With HSE06, we obtain for AlCoRhNi in Pmmm a calculated band gap of 0.00 eV.

Calculations on RbInS2 in I-4m2 with LMBJ (remark: doubtful) yield a reciprocal of the direction-averaged inverse hole effective mass of 1.686 mₑ.